At the rVV10 level, a 2D sheet of TaMo<sub>2</sub>S<sub>3</sub>Se<sub>3</sub> [Cm, no. 8] (layer count 1) shows a cleavage energy of 0.49 J/m2. According to r2SCAN+D3(BJ), a 2D sheet of ordered PtSe<sub>1.5</sub>Te<sub>0.5</sub> [P2<sub>1</sub>/m, no. 11] (layer count 1) has a cleavage energy of 0.50 J/m2.